{"formula": "Fe5PdPt4", "sg": "Pmmm, orthorhombic", "xc": "MS1", "net spin moment [Bohr magnetons per atom]": 1.71}
{"formula": "RbNaRuF6", "sg": "P312", "xc": "DFT (r2SCAN)", "net spin moment [Bohr magnetons per atom]": 0.22}
{"formula": "Hf2N4VZr", "sg": "Pmmm, orthorhombic", "case": "under 12 GPa", "xc": "DFT-PBEsol", "remark": "doubtful: the cells may be in different spin or electronic states, so their differences needn't come from the stated change", "net spin moment [Bohr magnetons per atom]": 0.00}
{"formula": "Co3Ni2AgIn2", "sg": "R3m", "xc": "DFT (r2SCAN)", "net spin moment [Bohr magnetons per atom]": 0.78}